{"compound": "Np2O5Cl4", "space_group": "P-1", "method": "r2SCAN+rVV10", "cell volume per atom [Å³ per atom]": 21.9}
{"compound": "Rb4Pu3SbTe8", "space_group": "R-3m", "system": "121Sb Mössbauer spectrum", "method": "r2SCAN+rVV10", "Sb isomer shift δ (vs. InSb) [mm/s]": -7.10, "Sb quadrupole coupling constant [mm/s]": 1.81, "main component V_zz of the EFG tensor at Sb [×10²¹ V/m²]": -4.14, "electric field gradient asymmetry η at the antimony nucleus": 0.00}
{"compound": "CsRuP2O7", "space_group": "C2", "method": "r²SCAN", "net magnetization [T]": 0.061}
{"compound": "PdV2S6", "space_group": "C2/m", "method": "r2SCAN+rVV10", "calculated bandgap [eV]": 0.00}
{"compound": "MgVI6", "space_group": "R-3m", "method": "r2SCAN+U+rVV10", "calculated smallest direct band-gap energy E_g,dir [eV]": 0.41, "calculated band gap including spin-orbit coupling [eV]": 0.34}
{"compound": "Rb2ZnF5", "space_group": "P4/mmm", "method": "r2SCAN shifted to the HSE06 gap", "calculated absorption onset relative to the band gap [eV]": 0.82, "energy at which direct absorption first reaches 10 per micrometre [eV]": 2.53, "direct-transition absorption coefficient α(589 nm) [per μm]": 0.025, "ideal solar conversion efficiency of a 0.5 micron thick PV cell without phonon-assisted absorption [%]": 8.4}
{"compound": "Ba2Te3O10", "space_group": "C2/m", "method": "r²SCAN", "energy above the convex hull [meV per atom]": 102, "cohesive energy of the solid [eV atom⁻¹]": 4.30, "density ρ [g/cm3]": 6.05, "ΔE_f with SOC [eV atom⁻¹]": -1.672}
{"compound": "Ba4Ta2O9", "space_group": "P-3c1", "method": "r²SCAN", "main component V_zz of the EFG tensor at Ta [×10²¹ V/m²]": 8.76, "electric field gradient asymmetry η at the tantalum nucleus": 0.00, "magnitude of the Ta quadrupole coupling constant [MHz]": 671, "frequency of the uppermost Ta NQR line [MHz]": 144}